Computed values

We ran PET-OMAD-S (machine-learned potential) on the (001) niobium dioxide surface (C2/m, No. 12) (film thickness 12.6 Å) and found that its specific surface energy is 0.71 J/m2.

When the (010) surface of FeB-type TiSi (Pnma) (7.2 Å film) is calculated with PET-OMat-S (machine-learned potential), the specific surface energy is 1.87 J/m2.

We ran PBEsol+D3(BJ) on the (010) surface of In4N3Cl3 (Cm) (7.6 Å film) (remark: doubtful: it includes the strain energy of another functional's geometry) and found that its specific surface energy is 0.60 J/m2.

We ran PBE on the (010) surface of Ge2STe (Cm) (4.0 Å film) and found that its specific surface energy is 0.16 J/m2.

We ran SevenNet-l3i5 (machine-learned potential) on the (110) Cu3 Fe1 surface (P4/mmm, No. 123) (film thickness 5.4 Å) and found that its specific surface energy is 1.67 J/m2.

When a (001) slab of argutite (germanium dioxide) (film thickness 4.3 Å) is calculated with SevenNet-0+D3(BJ) (machine-learned potential), the specific surface energy is 2.24 J/m2.

We ran LDA on the (001) iron trigallide surface (P4_2/mnm, No. 136) (film thickness 16.2 Å) (remark: doubtful: it includes the strain energy of another functional's geometry) and found that its specific surface energy is 1.99 J/m2.

When the (001) B4 Fe2 Mo1 surface (Immm, No. 71) (film thickness 6.3 Å) is calculated with LDA (remark: doubtful: it includes the strain energy of another functional's geometry), the specific surface energy is 3.05 J/m2.

When the (10-10) 2H-aluminum nitride surface (film thickness 8.1 Å) is calculated with PBE, the specific surface energy is 2.11 J/m2.

When the (11-20) ordered Sc0.5In0.5N surface (R-3m, No. 166) (film thickness 4.9 Å) is calculated with PBE (remark: doubtful: it includes the strain energy of another functional's geometry), the specific surface energy is 2.07 J/m2.

We ran MACE-MPA-0 (machine-learned potential) on the (110) surface of CoNiIn2 (P4/mmm) (6.5 Å film) and found that its specific surface energy is 0.99 J/m2.

We ran LDA on the (001) surface of W2MoSi6 (C222) (13.1 Å film) and found that its specific surface energy is 2.33 J/m2.